Computed values

We ran transition-state theory on rev-vdW-DF2//r2SCAN+rVV10 on the reaction [C4H10O3P]H* + Hf(NMe2)4 → [C4H10O3P]Hf(NMe2)3* + HNMe2 (Hf(NMe2)4 = tetrakis(dimethylamido)hafnium) at a full inhibitor layer of butylphosphonic acid (bound by BuPO3H2 + OH* → PC4H10O3* + H2O; 4.5 per nm²), less one molecule per cell, on hydroxylated m-ZrO2(-111) with 4.5 bridging OH/nm² (1.33 nm² surface unit cell, gas-phase pressure of 10 Pa) (remark: not checked against measurements; a chelated product may be lower; the reference layer relaxed to a lower form; the top may be a constrained point on the way into the layer; with estimated vibrations) and found that its common logarithm of the rate coefficient for the reverse process (per second) at 250 °C is 2.9. When the reaction HfCp2Me2 → C12H15Hf* + H* (by C-H scission; HfCp2Me2 = bis(cyclopentadienyl)dimethylhafnium) at a full inhibitor layer of (dimethylamino)trimethylsilane (bound by SiMe3(NMe2) → SiC5H14N* + ½ H2; 1.9 per nm²), less one molecule per cell, on clean Ru(0001) surface (1.57 nm² surface unit cell, gas-phase pressure of 10 Pa) is calculated with transition-state theory on optB88-vdW//r2SCAN+rVV10 (remark: not checked against measurements; an unconfirmed saddle; no path to this product was searched; the inhibitors move aside, over an unknown barrier; with estimated vibrations), the common logarithm of the rate coefficient for the reverse process (per second) at 250 °C is 4.9. We ran transition-state theory on r2SCAN+rVV10 on the reaction MoO2Cl2 → MoO2Cl2* (between the inhibitors) at a full inhibitor layer of octylphosphonic acid (bound by OctPO3H2 → PC8H18O3* + ½ H2; 5.9 per nm²), less one molecule per cell, on bare Mo(110) (1.54 nm² cell, gas at 10 Pa) (remark: not checked against measurements; a product has no bond to the surface, and might desorb; from a constrained structure, not a true saddle; other bonds change too; the reference layer relaxed to a lower form; the top may be a constrained point on the way into the layer; with estimated vibrations) and found that its common logarithm of the rate coefficient for the reverse process (per second) at 400 °C is -9.9. When the reaction Hf(NMe2)4 → Hf(NMe2)3* + NMe2* (Hf(NMe2)4 = tetrakis(dimethylamido)hafnium) at a full inhibitor layer of aniline (bound by aniline → C6H6N* + H*; 1.7 per nm²), less one molecule per cell, on bare a-HfO2 (1.19 nm² surface unit cell, gas-phase pressure of 10 Pa) is calculated with transition-state theory on r2SCAN+rVV10 (remark: not checked against measurements; from a constrained structure, not a true saddle; one patch of a glass that a learned potential made; other bonds change too; the constraint may raise the top; the reference layer relaxed to a lower form; with estimated vibrations), the common logarithm of the rate coefficient for the reverse process (per second) at 250 °C is -5.7. We ran transition-state theory on optB88-vdW//r2SCAN+rVV10 on the reaction MoCl5 → MoCl4* + Cl* at a full inhibitor layer of phenylphosphonic acid (bound by PhPO3H2 → PC6H6O3* + ½ H2; 2.0 per nm²), less one molecule per cell, on clean W(110) surface (1.48 nm² surface unit cell, gas-phase pressure of 10 Pa) (remark: not checked against measurements; from a constrained structure, not a true saddle; other bonds change too; with estimated vibrations) and found that its common logarithm of the rate coefficient for the reverse process (per second) at 400 °C is 9.4. We ran transition-state theory on rev-vdW-DF2//r2SCAN+rVV10 on the reaction [C4H9S]* + AlH3(NMe3) → H* + [C4H9S]AlH2(NMe3) (AlH3(NMe3) = trihydrido(trimethylamine)aluminium) at a full inhibitor layer of butanethiol (bound by BuSH → C4H9S* + ½ H2; 5.6 per nm²) on TiN(100) (clean surface) (1.78 nm² surface unit cell, gas-phase pressure of 10 Pa) (remark: not checked against measurements; a higher saddle may lie on the way; from a constrained structure, not a true saddle; other bonds change too; the reference layer relaxed to a lower form; the top is only an upper limit; the top may be a constrained point on the way into the layer; with estimated vibrations) and found that its common logarithm of the rate coefficient for the reverse process (per second) at 250 °C is 5.6. We ran transition-state theory on rev-vdW-DF2//r2SCAN+rVV10 on the reaction MoCl5 → MoCl4* + Cl* at a full inhibitor layer of aniline (bound by aniline → C6H6N* + H*; 3.6 per nm²) on bare Si-Co-Si-terminated CoSi2(111) surface (1.10 nm² surface unit cell, gas-phase pressure of 10 Pa) (remark: not checked against measurements; an unconfirmed saddle; with estimated vibrations) and found that its common logarithm of the rate coefficient for the reverse process (per second) at 400 °C is 4.8. We ran transition-state theory on optB88-vdW//r2SCAN+rVV10 on the reaction Hf(NMe2)4 → C8H23HfN4* + H* (by C-H scission; Hf(NMe2)4 = tetrakis(dimethylamido)hafnium) at a full inhibitor layer of aniline (bound by aniline → C6H6N* + ½ H2; 3.9 per nm²), less one molecule per cell, on clean Cu(100) surface (1.01 nm² surface unit cell, gas-phase pressure of 10 Pa) (remark: not checked against measurements; a product has no bond to the surface, and might desorb; from a constrained structure, not a true saddle; the inhibitors move aside, over an unknown barrier; with estimated vibrations) and found that its common logarithm of the rate coefficient for the reverse process (per second) at 250 °C is 9.2. We ran transition-state theory on HSE06-D3(BJ)//r2SCAN+rVV10 on the reaction MoCl5 → MoCl4* + Cl* at a full inhibitor layer of butanethiol (bound by BuSH + OH* → C4H9S* + H2O; 5.7 per nm²) on wurtzite CoO(0001) with 5.7 bridging OH per nm² (a model of cobalt's native oxide) (1.40 nm² cell, gas at 10 Pa) (remark: not checked against measurements; a higher saddle may lie on the way; a surface atom is drawn up, over an unknown barrier; from a constrained structure, not a true saddle; its electronic state is in doubt; other bonds change too; the inhibitors move aside, over an unknown barrier; the top is only an upper limit; the top may be a constrained point on the way into the layer; with estimated vibrations) and found that its common logarithm of the rate coefficient for the reverse process (per second) at 400 °C is -4.6. When the reaction Mo(PhEt)(PhEt·H)* + H2 → MoH(PhEt)(PhEt·H)* + H* (with that H on an atom that held the fragment) on β-Si3N4(0001) with 6.0 OH and 6.0 NH per nm², carrying the product of O-H* + Mo(PhEt)2 → O-Mo(PhEt)(PhEt·H)* (1.50 nm² surface unit cell, gas-phase pressure of 10 Pa) is calculated with transition-state theory on r2SCAN+rVV10 (remark: not checked against measurements; a lower path may exist; a product has no bond to the surface, and might desorb; other bonds change too; the reference surface relaxed to a lower form; the slab has a lower form; the surface rearranged as it relaxed), the common logarithm of the rate coefficient for the reverse process (per second) at 250 °C is 0.2. When the reaction Ru(tmm)(CO)3 → RuC7H6O3* (in which the surface's O-H bond parts; Ru(tmm)(CO)3 = tricarbonyl(trimethylenemethane)ruthenium) at a full inhibitor layer of aniline (bound by aniline + OH* → C6H6N* + H2O; 3.3 per nm²), less one molecule per cell, on hydroxylated h-La2O3(0001) with 10.0 OH nm⁻² (1.20 nm² surface unit cell, gas-phase pressure of 10 Pa) is calculated with transition-state theory on HSE06-D3(BJ)//r2SCAN+rVV10 (remark: not checked against measurements; other bonds change too; the slab has a lower form; the surface has many forms, and lower ones may exist; with estimated vibrations), the common logarithm of the rate coefficient for the reverse process (per second) at 250 °C is 4.0. We ran transition-state theory on r2SCAN+rVV10 on the reaction F* + HfCl4 → Cl* + HfFCl3 at a full inhibitor layer of aniline (bound by aniline → aniline*; 0.9 per nm²) on amorphous Al2O3 with 7.2 F per nm² (1.11 nm² cell, gas at 10 Pa) (remark: not checked against measurements; in the adsorbed product the ligand only bridges to the surface; one patch of a glass that a learned potential made; the slab has a lower form; with estimated vibrations) and found that its common logarithm of the rate coefficient for the reverse process (per second) at 250 °C is 10.0, its Arrhenius-form activation energy for release of the gaseous product from the surface at 250 °C is 1.33 eV, its log10 of the prefactor of desorption of the gaseous product in s⁻¹ at 250 °C is 17.7 and its log10 of the first-order rate constant for desorption of the gaseous product in s⁻¹ at 250 °C is 4.9. When the reaction Si-H* + Ru(tmm)(CO)3 → Si-Ru(CO)3(tmm·H)* (Ru(tmm)(CO)3 = tricarbonyl(trimethylenemethane)ruthenium) on H/Si(100)-(2×1) at one H per dimer atom (1.18 nm² surface unit cell, gas-phase pressure of 10 Pa) is calculated with transition-state theory on optB88-vdW//r2SCAN+rVV10 (remark: r2SCAN+rVV10 missed its lab check on sticking probabilities; from a constrained structure, not a true saddle; with estimated vibrations), the common logarithm of the rate coefficient for the reverse process (per second) at 250 °C is -9.4 and the log10 of the reaction probability per impingement at T = 250 °C is -13.9. When the reaction O-H* + HfCl4 → O-HfCl3* + HCl at a full inhibitor layer of (dimethylamino)trimethylsilane (bound by SiMe3(NMe2) + H* → SiC3H9* + C2H7N; 2.5 per nm²) on OH-terminated α-cristobalite SiO2(101) (single silanols, 4.9 OH/nm²) (1.63 nm² surface unit cell, gas-phase pressure of 10 Pa) is calculated with transition-state theory on HSE06-D3(BJ)//r2SCAN+rVV10 (remark: not checked against measurements; from a constrained structure, not a true saddle; the true top may be higher; with estimated vibrations), the common logarithm of the rate coefficient for the reverse process (per second) at 250 °C is 12.3.